DFT results

With PET-OMat-S+D3(BJ) (machine-learned potential), we obtain for a neutral Cl vacancy (next to 1 Mg and 2 Zn) in MgZnCl4 (No. 10) (pure-element reservoirs, 24-atom supercell) a formation energy E_f of 4.18 eV. With PBE, we obtain for a neutral P vacancy in In4PAs3 (No. 160) (pure-element reservoirs, 32-atom supercell) (remark: doubtful: it includes the strain energy of another functional's geometry) a formation energy E_f of 1.99 eV. With PBE, we obtain for a neutral Ti interstitial in TiSiC2 (No. 160) (pure-element reservoirs, 28-atom supercell) a formation energy E_f of 2.22 eV. Calculations on a neutral Sr interstitial in trigonal strontium digermanide (27-site supercell, μ_Ge at the Ge-rich limit) with RPBE+D3 (remark: doubtful: it includes the strain energy of another functional's geometry) yield a formation energy E_f of 5.37 eV.